Calculated properties

the Mn-Fe-Co compound MnFe₅Co₆ (Immm, #71) was studied in DFT-r2SCAN, where its worst-axis resistivity scaling figure of merit ρ0 × λ equals 14.7 ×10⁻¹⁶ Ω m² and its transport spin polarisation equals 89 %.
the Pt-Cu-In compound Pt₅Cu₂In (Pbam, #55) was studied in DFT-r2SCAN, where its worst-axis resistivity scaling figure of merit ρ0 × λ equals 16.4 ×10⁻¹⁶ Ω m².
Within DFT-r2SCAN, V4AuC3 (P63/mmc) is found to have a worst-axis resistivity scaling figure of merit ρ0 × λ of 27.1 ×10⁻¹⁶ Ω m².
the Sc-Rh-Cu-Ga compound Sc₂RhCuGa₄ (Amm2, #38) was studied in DFT-r2SCAN, where its worst-axis resistivity scaling figure of merit ρ0 × λ equals 23.7 ×10⁻¹⁶ Ω m².
Within DFT-r2SCAN, Y3MoB7 (Cmcm) is found to have a worst-axis resistivity scaling figure of merit ρ0 × λ of 76.0 ×10⁻¹⁶ Ω m².
lanthanum gold aluminum germanide (LaAuAl₄Ge₂) (R-3m, #166) was studied in DFT-r2SCAN, where its worst-axis resistivity scaling figure of merit ρ0 × λ equals 88.5 ×10⁻¹⁶ Ω m².
the Ca-Au-In compound Ca₆AuIn₂ (P4₂/mnm, #136) was studied in DFT-r2SCAN, where its worst-axis resistivity scaling figure of merit ρ0 × λ equals 89.3 ×10⁻¹⁶ Ω m².
Within DFT-r2SCAN, the Mg-Ti-In compound Mg₄TiIn₅ (P4/mmm, #123) is found to have a worst-axis resistivity scaling figure of merit ρ0 × λ of 24.9 ×10⁻¹⁶ Ω m².
the Sc-Zr-Pd compound ScZrPd (P4mm, #99) was studied in DFT-r2SCAN, where its worst-axis resistivity scaling figure of merit ρ0 × λ equals 15.5 ×10⁻¹⁶ Ω m² and its transport spin polarisation equals 1 %.
calcium nickel rhodium boride (CaNiRh₂B) (P4/mmm, #123) was studied in DFT-r2SCAN, where its worst-axis resistivity scaling figure of merit ρ0 × λ equals 18.5 ×10⁻¹⁶ Ω m² and its transport spin polarisation equals -17 %.
Within r²SCAN+U, CrAlAsO₆ (P-31c, #163) is found to have a worst-axis resistivity scaling figure of merit ρ0 × λ of 65.8 ×10⁻¹⁶ Ω m² and a transport spin polarisation of 100 %.
Within DFT-r2SCAN, the Ba-Pt-Zn compound BaPt₂Zn₅ (Immm, #71) is found to have a worst-axis resistivity scaling figure of merit ρ0 × λ of 24.0 ×10⁻¹⁶ Ω m².
Within DFT-r2SCAN, the Ba-In-Bi compound Ba₃In₉Bi₂ (Immm, #71) is found to have a worst-axis resistivity scaling figure of merit ρ0 × λ of 37.3 ×10⁻¹⁶ Ω m².
Ba3Pd2Au4 (C2/m) was studied in DFT-r2SCAN, where its worst-axis resistivity scaling figure of merit ρ0 × λ equals 55.0 ×10⁻¹⁶ Ω m².
PdPuPH (P-6m2, #187) was studied in DFT-r2SCAN, where its worst-axis resistivity scaling figure of merit ρ0 × λ equals 66.6 ×10⁻¹⁶ Ω m² and its transport spin polarisation equals 64 %.
Within DFT-r2SCAN, Y2Pd3AuSi4 (P-4m2) is found to have a worst-axis resistivity scaling figure of merit ρ0 × λ of 15.7 ×10⁻¹⁶ Ω m².
Ru₅Zr₂SiB₂ (P4/mbm, #127) was studied in DFT-r2SCAN, where its worst-axis resistivity scaling figure of merit ρ0 × λ equals 33.7 ×10⁻¹⁶ Ω m².
Within DFT-r2SCAN, the Ta-V-Pt compound TaV₂Pt (Ama2, #40) is found to have a worst-axis resistivity scaling figure of merit ρ0 × λ of 22.4 ×10⁻¹⁶ Ω m².
Within DFT-r2SCAN, the Sr-Y-Al compound Sr₃YAl₈ (R3m, #160) is found to have a worst-axis resistivity scaling figure of merit ρ0 × λ of 22.9 ×10⁻¹⁶ Ω m².
ScZr3Ru4 (Pmmm) was studied in DFT-r2SCAN, where its worst-axis resistivity scaling figure of merit ρ0 × λ equals 19.8 ×10⁻¹⁶ Ω m².
the Y-Sc-Pd compound Y₆ScPd₃ (Cmc2₁, #36) was studied in DFT-r2SCAN, where its worst-axis resistivity scaling figure of merit ρ0 × λ equals 98.1 ×10⁻¹⁶ Ω m² and its transport spin polarisation equals 6 %.
zirconium rhodium germanide (Zr₂Rh₅Ge) (Pbam, #55) was studied in DFT-r2SCAN, where its worst-axis resistivity scaling figure of merit ρ0 × λ equals 40.1 ×10⁻¹⁶ Ω m².
GdY2Mg3ZnGa2 (Amm2) was studied in DFT-r2SCAN, where its worst-axis resistivity scaling figure of merit ρ0 × λ equals 113 ×10⁻¹⁶ Ω m².
Eu5In2Sb6 (Pbam) was studied in r²SCAN+rVV10, where its worst-axis resistivity scaling figure of merit ρ0 × λ equals 389 ×10⁻¹⁶ Ω m² and its transport spin polarisation equals -10 %.